We ran r2SCAN meta-GGA on monoclinic sodium indium rhenium oxide (Na2InReO6) [P2_1/c] and found that its ΔHf is -1.87 eV/atom.
When hexagonal intermetallic LiIr [P6_3/mmc] is calculated with r2SCAN meta-GGA, the ΔHf is -0.26 eV/atom.
We ran r2SCAN meta-GGA on cubic sodium barium oxide (Na2Ba2O3) [I2_13] and found that its ΔHf is -2.06 eV/atom.
We ran r2SCAN meta-GGA on orthorhombic intermetallic Ni2CdIn8 [Cmmm] and found that its ΔHf is -0.07 eV/atom.
When PbWO4 [P2/c] is calculated with r²SCAN+rVV10, the ΔHf is -2.08 eV/atom. Experimentally, PbWO4 (stolzite, I41/a) has a formation enthalpy of -268.1 kcal/mol.
We ran r2SCAN meta-GGA on hexagonal dinickel phosphide and found that its ΔHf is -0.49 eV/atom. In experiments on Ni2P (P-62m), the formation enthalpy is -44.17 kcal/mol (298 K).
When hexagonal intermetallic DyIr2Ga3 [P6/mmm] is calculated with DFT (PBEsol), the ΔHf is -0.60 eV/atom.
We ran r2SCAN meta-GGA on YbPd2Sn [Fm-3m] and found that its ΔHf is -0.80 eV/atom.
When hexagonal intermetallic Hf6OsAl2 [P-62m] is calculated with r2SCAN meta-GGA, the ΔHf is -0.36 eV/atom.
When YSc2Se3Cl3 [P-1] is calculated with r²SCAN+rVV10, the ΔHf is -2.27 eV/atom.
When orthorhombic lithium strontium antimonide (Li4Sr3Sb4) [Immm] is calculated with r2SCAN meta-GGA, the ΔHf is -1.04 eV/atom.
We ran DFT (PBEsol) on hexagonal C3Li2N6Th [P6_322] and found that its ΔHf is -0.65 eV/atom.
When monoclinic silver gold iodide (Ag2AuI3) [C2] is calculated with r2SCAN meta-GGA, the ΔHf is -0.21 eV/atom.
We ran r²SCAN+rVV10 on rhombohedral GeNO2Sc [R3m] and found that its ΔHf is -2.24 eV/atom.
We ran r2SCAN meta-GGA on monoclinic C3Ca2SSr [P2_1] (NSP calculation) and found that its ΔHf is -0.81 eV/atom.
We ran r²SCAN+rVV10 on tetragonal BC2K3N2 [I4/mmm] and found that its ΔHf is -0.22 eV/atom.